Calculated properties

Compound	Space group	Theory	Remark	Excess enthalpy over a mechanical mixture of I4/mmm ThSiSe and I4/mmm ThGeSe [meV per atom]
Th4SiGe3Se4	C2/m	HISS	doubtful: the cell and its end members may not have kept one structure	1.233